First-principles data

Calculations on potassium manganese trifluoride [Imma, no. 74] with r2SCAN+U yield a formation energy of -3.0 eV per atom.

With r2SCAN+rVV10, we obtain for CaGdCuTeSe$_{2}$ [Cmcm, no. 63] a formation energy of -1.6 eV per atom.

Calculations on Ba2Pd4SnAs3 [P-4m2] with r2SCAN yield a formation energy of -0.8 eV per atom.

With r2SCAN, we obtain for K$_{5}$WO$_{6}$ (potassium tungsten oxide) [C2/m, no. 12] a formation energy of -1.9 eV per atom.

Calculations on Ag12Te6Se [R-3] with r2SCAN yield a formation energy of -0.1 eV per atom.

With r2SCAN+rVV10, we obtain for RbKSeS [P3m1, no. 156] a formation energy of -1.1 eV per atom.

With r2SCAN, we obtain for intermetallic Sr$_{6}$Au$_{3}$Zn [P2$_{1}$/m, no. 11] a formation energy of -0.5 eV per atom.

With r2SCAN, we obtain for V$_{5}$Ge (vanadium germanide) [Cmmm, no. 65] a formation energy of -0.2 eV per atom.

Calculations on intermetallic Ti$_{2}$WZn [Fm-3m, no. 225] with r2SCAN yield a formation energy of -0.1 eV per atom.

Calculations on intermetallic BaMg$_{6}$Al$_{2}$ [P4/mmm, no. 123] with r2SCAN yield a formation energy of -0.1 eV per atom.

Calculations on Y5ZnSe4 [I4/m] with r2SCAN yield a formation energy of -1.7 eV per atom.

Calculations on Ti$_{2}$IrN (titanium iridium nitride) [R-3m, no. 166] with r2SCAN yield a formation energy of -1.3 eV per atom.

With r2SCAN, we obtain for intermetallic Sc$_{3}$Ga$_{2}$ [I4/mcm, no. 140] a formation energy of -0.6 eV per atom.

Calculations on MnIrO$_{6}$ (manganese iridium oxide) [C2, no. 5] with r2SCAN+rVV10 yield a formation energy of -0.8 eV per atom.

With r2SCAN, we obtain for AlGe (aluminum germanide) [Cm, no. 8] a formation energy of 0.1 eV per atom.

Calculations on Am$_{3}$SbO$_{7}$ [P-1, no. 2] with r2SCAN yield a formation energy of -2.8 eV per atom.